F-modified Al(100) (25.1 F nm⁻² added to the bare surface), recoil ejection of F from the surface, fluorine at the very top of the slab, attached through 2 F–Al bonds, recoiling perpendicularly outward, 0 K, 1.27 nm² cell | r2SCAN molecular dynamics (remark: not checked against measurements; the fragment may still share charge with the slab where its flight was stopped) | estimated asymptotic outward kinetic energy of F for an initial recoil energy of 9.64 eV: 0.12 eV